DFT results

RPBE at r2SCAN's lattice predicts that O on P's site next to a vacancy of In in zinc-blende InP (F-43m) (charge -2, C3v symmetry, local vibrational mode: the highest of 2, 2-fold degenerate) (remark: the cell may be too small) has an ω_harm (64-site cell, 1 k-point) of 403 cm⁻¹. LAK on r2SCAN geometries predicts that a Ga atom (bonded to 4 O; 2.88 Å from the defect) at an O vacancy holding one H (charge -1; as H on metal; the missing O was bonded to 3 Ga; nearest metals Ga at 1.6 Å, In at 2.2 Å, Ga at 2.3 Å, Ga at 2.9 Å and Ga at 3.4 Å) in amorphous In-Ga oxide (In:Ga = 1:2) (remark: such values missed their lab check; a learned potential made the glass; metals trap two of the electrons, and in HSE06 such forms are almost never as stable as charge +1) has a ⁷¹Ga quadrupole coupling constant (C_Q) of 14.8 MHz.